DFT results

BaGaGeH [#156], (11-20) surface, film 10.8 angstroms in thickness | HSE06 | film thickness measured between the outermost atomic centers 10.93 Å | minimum nearest-neighbour distance 1.632 Å
BrHSSr [#186], (11-20) surface, film 11.7 angstroms in thickness | r2SCAN | film thickness measured between the outermost atomic centers 9.755 Å | minimum nearest-neighbour distance 1.343 Å
calcium nitride hydride (Ca2NH) [#166], (11-20) surface, film 3.5 angstroms in thickness | HSE06 | film thickness measured between the outermost atomic centers 1.481 Å | minimum nearest-neighbour distance 2.186 Å
CsCl-type AlDy, (110) surface, film 5.0 angstroms in thickness | PBEsol | film thickness measured between the outermost atomic centers 3.243 Å
AlTiSiN [P63mc], (10-10) surface, 12.3 Å film | r2SCAN | film thickness measured between the outermost atomic centers 12.92 Å
FH2K2Rb [#139], (100) surface, film 7.9 angstroms in thickness | HSE06 | film thickness measured between the outermost atomic centers 6.298 Å | minimum nearest-neighbour distance 2.649 Å
delta-titanium hydride [#225], (111) surface, film 15.2 angstroms in thickness | r2SCAN | film thickness measured between the outermost atomic centers 14.58 Å | minimum nearest-neighbour distance 1.895 Å
H6PtSr2 [#64], (110) surface, film 10.3 angstroms in thickness | HSE06 | film thickness measured between the outermost atomic centers 9.678 Å | minimum nearest-neighbour distance 1.647 Å
BeHSbSr [#156], (11-20) surface, film 16.8 angstroms in thickness | HSE06 | film thickness measured between the outermost atomic centers 16.70 Å | minimum nearest-neighbour distance 1.411 Å
AsHSr [#11], (110) surface, film 15.8 angstroms in thickness | HSE06 | film thickness measured between the outermost atomic centers 15.14 Å | minimum nearest-neighbour distance 1.539 Å
InHBr [C2/m], (110) surface, 12.7 Å film | PBEsol | film thickness measured between the outermost atomic centers 10.93 Å | minimum nearest-neighbour distance 0.765 Å
HLaO [#216], (110) surface, film 11.9 angstroms in thickness | HSE06 | film thickness measured between the outermost atomic centers 10.52 Å | minimum nearest-neighbour distance 2.294 Å